- tetragonal P4mm KNbO₃(001) ferroelectric capacitor with V(001) electrodes under short-circuit boundary conditions, 16 cation planes thick, ending in NbO2 below and KO above, bcc V strained to fit the film, abrupt single-domain model, polarized away from the top interface: r2SCAN+rVV10 (remark: not checked against measurements; the electrode is strained by up to 5.8%; carriers spilled into the film in r2SCAN+rVV10, so barriers and fields reflect a pinned band edge, not the interface) Pz(film center)/Pz(bulk) 102 %
- short-circuited Ru(0001)/ZrO₂(111)/Ru(0001) capacitor with a polar Pca2_1 film, hcp ruthenium constrained to the film's in-plane cell, film 10 cationic layers thick, one domain, sharp interfaces, polarization defined against the cubic fluorite parent: r2SCAN+rVV10 (remark: not checked against measurements) Pz(film center)/Pz(bulk) 107 %
- shorted thin-film capacitor of wurtzite-structured Al₀.₆₇Sc₀.₃₃N(0001) with Ti-terminated TiN(111) as top and bottom electrodes, 8 cation planes thick, ordered alloy with zigzag chains of the rarer cation, rock-salt TiN strained to fit the film, single domain, with Al in place of the metal of the electrode's first plane at its top interface, polarized away from the top interface: r2SCAN+rVV10 (remark: not checked against measurements; the electrode is strained by up to 5.6%; an interface reacted) Pz(film center)/Pz(bulk) 105 %
- shorted metal-ferroelectric-metal structure of Pca2_1 Hf₀.₅Zr₀.₅O₂(001) with O-terminated RuO₂(100) as top and bottom electrodes, 8 cation planes thick, ordered alloy, rutile RuO2 strained to fit the film, abrupt single-domain model, polarization counted from cubic fluorite, with 1/2 O removed and 1/2 F added for each outermost cation at its top interface, polarized toward the top interface: r2SCAN+rVV10 (remark: not checked against measurements; an electrode reconstructed) Pz(film center)/Pz(bulk) 71 %
- short-circuited Rh(111)/Hf₀.₅Zr₀.₅O₂(111)/Rh(111) capacitor with the film in the ferroelectric Pca2_1 phase, 6 cation planes thick, ordered alloy, fcc Rh strained to fit the film, abrupt single-domain model, polarization counted from cubic fluorite, with 1/2 O added for each outermost cation at its top interface, polarized away from the top interface: r2SCAN+rVV10 (remark: not checked against measurements) Pz(film center)/Pz(bulk) 83 %
- short-circuited W(110)/HfO₂(001)/W(110) capacitor with a polar Pca2_1 film, 8 cation planes thick, bcc W strained to fit the film, abrupt single-domain model, polarization counted from cubic fluorite, with 1/2 O removed for each outermost cation at its top interface, polarized toward the top interface: r2SCAN+rVV10 (remark: not checked against measurements) Pz(film center)/Pz(bulk) 95 %
- a shorted capacitor of wurtzite Zn0.67Mg0.33O (0001) between Ta-ended TaC(111) electrodes, 8 cation planes thick, ordered alloy with zigzag chains of the rarer cation, rock-salt TaC strained to fit the film, single domain: r2SCAN+rVV10 (remark: not checked against measurements; an interface reacted; a band edge is near the Fermi level in r2SCAN+rVV10, so carriers may spill into the film) Pz(film center)/Pz(bulk) 99 %
- short-circuited Pt(111)/Hf₀.₅Zr₀.₅O₂(111)/Pt(111) capacitor with the film in the ferroelectric Pca2_1 phase, 6 cation planes thick, ordered alloy, fcc Pt strained to fit the film, abrupt single-domain model, polarization counted from cubic fluorite, with Al in place of all the outermost cations and 1/2 O removed for each outermost cation at its top interface, polarized away from the top interface: r2SCAN+rVV10 (remark: not checked against measurements; an electrode reconstructed) Pz(film center)/Pz(bulk) 94 %
- short-circuited Cr(110)/Hf₀.₅Zr₀.₅O₂(001)/Cr(110) capacitor with a polar Pca2_1 film, 8 cation monolayers, no alloy disorder, single-domain state, abrupt contacts to bcc Cr strained onto the film, P defined relative to centrosymmetric cubic fluorite: r2SCAN+rVV10 (remark: not checked against measurements; the electrode is strained by up to 5.4%) Pz(film center)/Pz(bulk) 104 %
- a shorted capacitor of polar (Pca21) Hf0.5Zr0.5O2 (001) between W(110) electrodes, 8 cation planes thick, ordered alloy, bcc W strained to fit the film, abrupt single-domain model, polarization counted from cubic fluorite, with Sr in place of all the outermost cations and 1 O removed for each outermost cation at its top interface, polarized toward the top interface: r2SCAN+rVV10 (remark: not checked against measurements; the film became distorted at an interface) Pz(film center)/Pz(bulk) 120 %
- shorted capacitor of polar (Pca21) Hf0.5Zr0.5O2 (001) on Ti-ended TiN(111) and under Nb-ended NbN(111), 8 cation planes thick, ordered alloy, rock-salt TiN and rock-salt NbN strained to fit the film, abrupt single-domain model, polarization counted from cubic fluorite, polarized away from the top interface: r2SCAN+rVV10 (remark: not checked against measurements; an electrode reconstructed; the film became distorted at an interface) Pz(film center)/Pz(bulk) 89 %
- tetragonal P4mm BaTiO₃(001) ferroelectric capacitor with Pt(001) electrodes under short-circuit boundary conditions, thickness 17 cation planes, BaO ends, fcc Pt electrodes strained to the ferroelectric, ideal sharp monodomain model, complete Pb replacement of the top interface's outermost cations, P pointing away from the top interface: r2SCAN+rVV10 (remark: not checked against measurements) Pz(film center)/Pz(bulk) 108 %
- a shorted capacitor of tetragonal (P4mm) PbZr0.5Ti0.5O3 (001) between VN(001) electrodes, 17 cation planes thick, ending in (Zr,Ti)O2, ordered alloy, rock-salt VN strained to fit the film, abrupt single-domain model: r2SCAN+rVV10 (remark: not checked against measurements; carriers spilled into the film in r2SCAN+rVV10, so barriers and fields reflect a pinned band edge, not the interface) Pz(film center)/Pz(bulk) 94 %
- a shorted capacitor of tetragonal (P4mm) PbTiO3 (001) between Cr(001) electrodes, 16 cation planes thick, ending in TiO2 below and PbO above, bcc Cr strained to fit the film, abrupt single-domain model, polarized away from the top interface: r2SCAN+rVV10 (remark: not checked against measurements; carriers spilled into the film in r2SCAN+rVV10, so barriers and fields reflect a pinned band edge, not the interface) Pz(film center)/Pz(bulk) 97 %